Simulation summary

r²SCAN molecular dynamics gives the recoil ejection of Zn from the surface of unterminated amorphous InGaZnO4 (kick along the outward normal to the Zn atom, which has 3 Zn-O bonds to the surface and lies 1.55 Å below the highest atom, 1.16 nm² cell at 0 K, one trajectory after a recoil of 11.84 eV) (remark: a learned potential made the glass) a net upward shift of the zinc atom 8.98 fs into the trajectory of 0.53 Å, a net upward shift of the zinc atom 18.62 fs into the trajectory of 1.06 Å, a net upward shift of the zinc atom 27.28 fs into the trajectory of 1.50 Å, a net upward shift of the zinc atom 38.97 fs into the trajectory of 2.03 Å, a net upward shift of the zinc atom 52.67 fs into the trajectory of 2.56 Å and a net upward shift of the zinc atom 68.83 fs into the trajectory of 3.09 Å.